Crystal, Functional, Remark, Result
CHCHCHCO* + O* → CCHCHCO* + OH* on Ru(0001), harmonic transition-state theory on RPBE//rev-vdW-DF2, -, "log10 of the forward rate constant in s⁻¹ (200 °C, per site at unit coverages) -1.3; log10 of the forward rate constant in s⁻¹ (300 °C, per site at unit coverages) 1.3; log10 of the forward rate constant in s⁻¹ (400 °C, per site at unit coverages) 3.1; log10 of the backward rate constant in s⁻¹ (300 °C, per site at unit coverages) 3.7"
surface reaction CH3Br_ads → CH3_ads + Br_ads on single-crystal Mo(110), harmonic transition-state theory on rev-vdW-DF2, this method missed its lab check on barriers, "log10 of the forward rate constant in s⁻¹ (200 °C) 9.8; log10 of the forward rate constant in s⁻¹ (300 °C) 10.4; log10 of the forward rate constant in s⁻¹ (400 °C) 10.8; log10 of the backward rate constant in s⁻¹ (300 °C, per site at unit coverages) -10.3; log10 of the reaction probability per collision from the gas (300 °C) 0.0"